Calculated properties

Q: What does HSE06 + Boltzmann transport with a constant mean free path give for monoclinic Ba2 P3 Pd1 (P21/c) (r2SCAN-relaxed structure, a < b < c) (remark: not checked against measurements; without dispersion, so weakly bound layers or chains may lie too far apart)?
A: The three-axis-averaged transverse orbital Δρ/ρ(0) at Bℓ = 100 T nm (ℓ the mean free path) is 4.2 %, the three-axis-averaged transverse orbital Δρ/ρ(0) at Bℓ = 1000 T nm (ℓ the mean free path) is 86 %, the longitudinal Lorentz-force magnetoresistance Δρ/ρ_0 (three-axis mean, B × mean free path = 100 T nm) is 2.7 % and the longitudinal Lorentz-force magnetoresistance Δρ/ρ_0 (three-axis mean, B × mean free path = 1000 T nm) is 41 %.

Task: estimate the ωB97X-D3(BJ) result for the product complex of the gas-phase ligand exchange Ir(acac)(CO)2 + SiH2I2 → IrI(CO)2 + SiH2IOC(CH3)(CHC(CH3)(O)) (singlet; acac: acetylacetonate).
Answer: entropy with respect to the infinitely separated reactants (298 K, 1 bar) -173.6 J/(mol K), Ir–I bond length (additional bond between the reactants) 2.67 Å, Ir-I Mayer bond order (extra bond between the reactants) 0.53 and q_Hirshfeld (first reactant fragment) 0.09 e

Q: What does r2SCAN-D4/SMD//B3LYP-D4 give for the reaction of SiH3-Cl with F⁻ in water that breaks the Si–Cl bond (associative attack at 1 molar etchant, with 3 more water molecules included explicitly) (remark: this method missed its lab check; the change with temperature is unreliable; rough, as its top isn't a saddle)?
A: The log10 of the Eyring rate constant per bond (s⁻¹) at 80 °C and 1 M etchant is 7.5.

Q: What does PBEsol on rescaled r2SCAN geometries give for a free-standing wire, 0.64 nm across and running along [100], of orthorhombic platinum monosilicide (Pnma) (12 atoms/cell, cell formula Pt6Si6) (remark: not checked against measurements; partly reconstructed from the ideal cut)?
A: The per-atom excess energy E_exc vs. bulk (0 K) is 0.976 eV atom⁻¹ and the excess energy per unit nominal surface area at 0 K is 1.67 J/m2.

Task: estimate the CCSD(T)//PBE0-D3(BJ) result for the gas-phase reaction Zn(C2H5)Cl → ZnCl + C2H5 (remark: not checked against measurements).
Answer: enthalpy of reaction at 298 K 305.7 kJ/mol

Task: estimate the HSE06 result for cubic Au1 Ga1 Li2 (F-43m) (remark: not checked against measurements).
Answer: total Fermi surface area, summed over both spins 34.4 Å⁻², ⟨v_F⟩ 12.5 ×10⁵ m/s and Fermi-level DOS per atom 0.258 states/(eV atom)

Q: What does PBE0-D3(BJ) give for the gas-phase reaction GeH3(OEt) → GeH2(OEt) + H?
A: The r(Ge-H), leaving ligand, reactant geometry is 1.533 Å, the total Mayer-Wiberg bond order to the leaving ligand is 0.93, the relaxed force constant (1/compliance constant) of the scissile bond is 263 N/m, the Bader charge of the leaving ligand in the reactant is -0.35 e and the non-ZPE-corrected dissociation energy to fragments in their unrelaxed geometries is 353 kJ/mol.

Q: What does rev-vdW-DF2//r2SCAN+rVV10 give for the reaction aniline → C6H6N* + H* (by C-H scission, with the H going to the surface's O) on 0.50 ML O/Mo(110) in the (2×1) phase (3-fold hollow sites) (supercell area of 1.12 nm²) (remark: not checked against measurements)?
A: The ΔE_rxn (separated reactants → adsorbed products) is -0.58 eV.

Q: What does rev-vdW-DF2 give for the reaction AlH(Cp)* → Al(Cp)* + H* on Al/Sc-terminated Al3Sc(111) (remark: this method missed its lab check)?
A: The forward activation barrier from the adsorbed reactant is 0.23 eV.

Task: estimate the rev-vdW-DF2 result for the reaction PF3* → PF2* + F* on Al/Co-terminated CoAl(110) (remark: not checked against measurements).
Answer: reaction energy relative to isolated adsorbed species, without coadsorbate interactions -0.43 eV

Task: estimate the r2SCAN with HSE06 band edges result for O on S's site in zinc-blende CdS (F-43m) (in the growth that favours it most, with chemical potentials relative to the elements of -1.89 eV for O and -0.99 eV for S) (remark: not checked against measurements).
Answer: formation energy (charge +2, Fermi level at VBM) 1.10 eV, formation energy (charge 0, Fermi level at VBM) 0.59 eV and formation energy with the Fermi level at midgap 0.59 eV

Task: estimate the CCSD(T)//ωB97X-D3(BJ) result for the gas-phase ion-pair formation e⁻ + CNMe → CN⁻ + CH3⁺ + e⁻ (parent molecule: methyl isocyanide) (remark: not checked against measurements).
Answer: minimum energy thermochemically required for the reaction at 0 K 10.11 eV

Task: estimate the HSE06 result for the germanium-carbon pair (GeSi–CN) in β-trisilicon tetranitride (charge 0, spin 1/2, on the N site with 3 Si at a mean 1.73 Å, about Cs symmetry, nucleus: C with 2 Si at 1.80 Å and 1 Ge at 1.86 Å, part of the defect and with the most spin).
Answer: smallest-magnitude principal value of the ¹³C hyperfine tensor -3.16 MHz, ¹³C hyperfine principal value A_2 (intermediate in magnitude) -4.01 MHz, largest-magnitude principal component of the carbon-13 HFC tensor 198 MHz and core-polarization contribution to the ¹³C isotropic hyperfine coupling constant -77.3 MHz

Task: estimate the PBE0-D3(BJ)/SMD//B3LYP-D4 result for HF2⁻-mediated Ge–Si bond scission in the SiGe model cluster Ge(SiH3)F2-SiH3 in water (associative attack at 1 molar etchant, with 3 more water molecules included explicitly) (remark: this method missed its lab check; the change with temperature is unreliable; B3LYP-D4 and ωB97M-V disagree, so the saddle may be misplaced; ωB97M-V's barriers for Ge and SiGe are far above those from measured etch rates).
Answer: log10 of the Eyring rate constant per bond (s⁻¹) at 80 °C and 1 M etchant -10.4

Q: What does r2SCAN+rVV10 give for the band of the antisymmetric Si-H stretch of SiH3 bonded to Si (one mode per cell) at the reacting site after the step Si2H6(g) → SiH3* + SiH3* (at neighbouring atoms of two dimers in one row (bare Si and bare Ge)) on Si(001)-(2×1) slab with the remaining surface sites passivated by hydrogen (simulation cell of 2.4 nm²) (remark: the product may have lower forms)?
A: The mean length of the bonds involved in the stretch is 1.485 Å and the k_∥ (Cartesian, interatomic, along the bond) is 16.6 eV/Å².

Q: What does PBE0-D3(BJ)//ωB97X-D3(BJ) give for gas-phase negative ion formation via e⁻ + MoO2I2 → MoO2I + I⁻ (remark: not checked against measurements)?
A: The minimum energy thermochemically required for the reaction at 0 K is -0.04 eV.

Task: estimate the r2SCAN result for the hydrogen-fluorine pair (H_i–F_O) in m-zirconium(IV) oxide (charge 0, at a 3-fold site of O, C1 symmetry, atom: the defect's H, with 3 Zr, 1 F and 3 O as neighbours).
Answer: Einstein frequency along the stiffest axis (all other atoms fixed) 1361 cm^-1, Einstein wavenumber along the intermediate principal axis (all other atoms fixed) 1314 cm^-1 and ν̃_E (softest axis, all other atoms fixed) 895 cm^-1

Q: What does HSE06 give for the molybdenum interstitial (Mo_i) in magnesium aluminium oxide spinel (remark: this charge state isn't settled)?
A: The r_min(Mo–O), charge state q = -2 is 2.01 Å.

Task: estimate the r2SCAN+rVV10 result for the etch step (*O)3Si(SH) + HF(g) + H2O(g) → (*O)2SiF(SH) + *OH + H2O(g) (HF breaking the Si-O back bond, with H2O as the proton's relay) on α-cristobalite SiO2(101) with 4.9 single silanols per nm² (1.63 nm² cell).
Answer: computed electronic gap of the starting thin slab model, counting surface states 5.68 eV and computed electronic band gap of the thin slab model at the end of the step, including surface states, with any evolved gas removed 5.91 eV

Task: estimate the r2SCAN result for silicon substituting for hafnium (SiHf) in m-hafnium(IV) oxide (charge -1, C1 symmetry, local vibrational mode: the highest of 2, mainly a stretch of O-Si) (remark: its lab check passed, but had no case like this).
Answer: ²⁸Si→³⁰Si isotope shift of the harmonic frequency for the defect's Si atom -4.0 cm^-1 and harmonic wavenumber shift Δν for ¹⁸O-for-¹⁶O substitution at one oxygen atom 1.67 Å from the defect's silicon -32.7 cm^-1

Q: What does HSE06-D3(BJ)//r2SCAN+rVV10 give for the reaction O-H* + Zr(NEtMe)4 → O-Zr(NEtMe)3* + HNEtMe (first ligand exchange) on hydroxylated (0001) surface of α-Al2O3 with a bridging OH density of 15.3 nm⁻² (surface supercell of 1.37 nm²) (remark: not checked against measurements; includes a rearrangement after desorption; other bonds change too)?
A: The product desorption energy is -0.98 eV.

Task: estimate the PBEsol result for a single Ir adatom on Si0.5Ge0.5(100)-(2×1), with one H on each dimer atom (with any surface reaction taken into account) (remark: the same calculation in r2SCAN+rVV10 missed its lab check; it reacts with the surface, and a lower structure may well be missing).
Answer: binding energy relative to the free atom (positive = bound) 6.62 eV

Task: estimate the LAK on r2SCAN geometries result for an O atom (bonded to 3 In; 2.74 Å from the defect) at interstitial H (charge -1; as H on metal; nearest metals In at 1.8 Å, In at 1.9 Å, Zn at 2.8 Å, Zn at 3.0 Å and Zn at 3.3 Å) in reduced-density amorphous InGaZnO4 (ρ = 5.24 g cm⁻³) (remark: such values missed their lab check; a learned potential made the glass; usually not the lowest form at this charge; includes a lasting rearrangement of the glass).
Answer: NQCC C_Q for ¹⁷O 4.45 MHz

Q: What does LAK on r2SCAN geometries give for an O atom (bonded to 1 In and 2 Ga; 2.17 Å from the defect) at an O vacancy (charge +2; the missing O was bonded to 4 Ga; nearest metals Ga at 2.2 Å, Ga at 2.2 Å, Ga at 2.5 Å, Ga at 2.7 Å and Ga at 3.5 Å) in amorphous In-Ga-O with In:Ga = 1:5 (remark: such values missed their lab check; a learned potential made the glass)?
A: The NQCC C_Q for ¹⁷O is 6.12 MHz.

Task: estimate the PBEsol + Boltzmann transport with a constant mean free path result for cubic La6 Pd13 Zn4 (Im-3m) (r2SCAN-optimized geometry) (remark: the same calculation in r2SCAN missed its lab check).
Answer: ordinary R_H at 295 K (low-field limit, negative if electron-like) 3.99 ×10⁻¹⁰ m³/C

Task: estimate the rev-vdW-DF2//r2SCAN+rVV10 result for the reaction Zr* + 4 F* + pyridine(g) → Zr vacancy + ZrF4(py)(g) (py = pyridine) at a top Zr atom (originally bonded to 6 F) on (-111)-oriented β-ZrF4 surface (cell area 1.80 nm²) (remark: not checked against measurements).
Answer: ΔE_rxn per atom removed (overall reaction) 1.02 eV

Q: What does a collision-limit estimate on PBE0-D3(BJ) give for the gas-phase reaction WO2Br2 → WO2Br + Br (remark: not checked against measurements)?
A: The log10 of the upper-bound first-order rate constant (s⁻¹) in the high-pressure limit at 200 °C is -24.7, the log10 of the upper-bound first-order rate constant (s⁻¹) in the high-pressure limit at 300 °C is -17.3 and the log10 of the upper-bound first-order rate constant (s⁻¹) in the high-pressure limit at 400 °C is -12.2.

Q: What does HSE06 give for P on Ga's site in zinc-blende GaAs (F-43m) (charge +1, spin 1/2, about C3v symmetry, nucleus: As with 1 P at 2.46 Å and 3 Ga at 2.48 to 2.49 Å, with the most spin, mean of 3 alike)?
A: The quadrupole coupling constant e²qQ/h of ⁷⁵As is 137 MHz, the asymmetry parameter η is 0.08, the Voronoi spin population of the atom is 0.164 electrons, the s-projected spin magnetization within the atom's PAW sphere is 0.012 electrons, the p contribution to the site's PAW-sphere spin magnetisation is 0.077 electrons and the d contribution to the site's PAW-sphere spin magnetisation is 0.001 electrons.

Q: What does binary-encounter-Bethe (BEB) theory on Hartree-Fock orbitals with an ωB97M-V threshold give for gaseous AsHBr (name: bromohydridoarsenic) (remark: not checked against measurements)?
A: The Maxwellian electron-impact ionization rate coefficient at T_e = 2 eV is 3.7e-16 m³/s, the Maxwellian electron-impact ionization rate coefficient at T_e = 3 eV is 2.7e-15 m³/s, the Maxwellian electron-impact ionization rate coefficient at T_e = 5 eV is 1.6e-14 m³/s and the Maxwellian electron-impact ionization rate coefficient at T_e = 10 eV is 7.2e-14 m³/s.

Q: What does RPBE//rev-vdW-DF2 give for the dissociation of adsorbed CH2NH into adsorbed CH2N and H on the Hf/N-terminated HfN(100) surface (remark: the program warned about an electronic state)?
A: The forward activation barrier from the adsorbed reactant is 1.65 eV and the apparent activation energy relative to the gas-phase reactant is 0.20 eV.

Q: What does PBEsol on r2SCAN geometries give for interstitial Ru in TaC (Fm-3m) (remark: not checked against measurements)?
A: The Ru defect formation energy (reference: elemental bulk Ru) is 9.11 eV.

Task: estimate the HSE06 result for tungsten substituting for zirconium (WZr) in triclinic hafnium zirconate (P-1) (alloy with an ordered atomic arrangement).
Answer: full width at half maximum of the emission band at 300 K for hole capture at charge +1 0.65 eV